First-principles data

ordered SnSe0.75Te0.25 (space group R-3m), (0001) biaxial strain, ε = -0.75% | DFT (PBEsol) (remark: without LO-TO splitting) | highest optical phonon frequency at Γ: 158 cm⁻¹
Si4C3Ge (space group P-43m), P = 6 GPa | PET-OMAD-S (machine-learned potential) | cell volume per atom: 12.2 Å³/atom